Computed values

According to r2SCAN on HSE06 geometries, Pt on C's site in C in Fd-3m (charge +1, spin 1/2, about C3v symmetry) has a net spin on all the C atoms of 0.78 electrons and a net spin on all the Pt atoms of 0.23 electrons.
At the r2SCAN on HSE06 geometries level, a substitutional Zn impurity at the Si site in zinc blende SiC (3C polytype, charge 0, spin 1, about C3v symmetry) shows a net spin on all the C atoms of 1.77 electrons, a net spin on all the Si atoms of 0.07 electrons and a net spin on all the Zn atoms of 0.15 electrons.